DFT results

| Formula | Space group | System | Theory | Remark | Change in net magnetic moment per vacancy [Bohr magnetons] |
|---|---|---|---|---|---|
| orthorhombic Nb2Pt3 | No. 71 | point defect V_{Nb}[0] | r2SCAN meta-GGA | - | 0.00 |
| KCdAs | P4/nmm | neutral Cd vacancy | r2SCAN+rVV10 | - | 0.00 |
| tetragonal VBO4 | No. 82 | point defect v_{O}[0] | r2SCAN meta-GGA | - | 2 |
| triclinic Li4V5O10 | No. 1 | point defect v_{O}[0] | r2SCAN+U | - | 2 |
| cubic SrGeO3 | - | point defect V_{O}[0] | r2SCAN meta-GGA | - | 0.00 |
| MgMnO3 ilmenite | - | point defect V_{Mn}[0] | r2SCAN+U | - | -7 |
| rhombohedral Bi3SbSe6 | No. 160 | point defect V_{Se}[0] | r2SCAN+rVV10 | - | 0.00 |
| Mo5C2 | C2/c | neutral C vacancy | r2SCAN meta-GGA | - | 0.00 |
| 6H-SrMnO3 | - | point defect V_{O}[0] | r2SCAN meta-GGA | - | 0.00 |
| monoclinic Tb2Ir2Pb | No. 15 | point defect V_{Tb}[0] | r2SCAN meta-GGA | 4f moments left out | 0.00 |
| orthorhombic Ba2Ga3Ge | No. 69 | point defect V_{Ga}[0] | r2SCAN+rVV10 | - | 0.00 |
| orthorhombic perovskite NdGaO3 | - | point defect V_{O}[0] | HSE06 hybrid DFT | 4f moments left out | 0.00 |